Computed values

(1̄11) face of monoclinic-phase HfO₂ hydroxylated to 2.3 terminal and 2.3 bridging OH nm⁻² with 2.3 coadsorbed H₂O nm⁻², surface Hf atom (bonded to 6 O; 2.3 Å below the adsorbate-free surface's top heavy atom) beside intact adsorbed Hf(NMe2)4, adsorbed at a surface density of 0.76 × 10¹⁴ per cm² by HSE06 ΔSCF on r2SCAN+rVV10 geometries (remark: its lab check passed, but had no case like this; its calibration, in a metal, may not carry over; at best metastable, as a reacted form is lower; a bond of the surface opens; less sure for a transition metal in a compound) → Hf 4f7/2 core ionization energy (relative to the vacuum level of the surface with no adsorbate, calibrated using one experimental peak) 20.92 eV